Simulation summary

trigonal Na2CuBr3 (space group P-3m1, #164), with the lattice vectors of Ag2CuBr3 by PBEsol -> computed direct gap E_g,dir 1.612 eV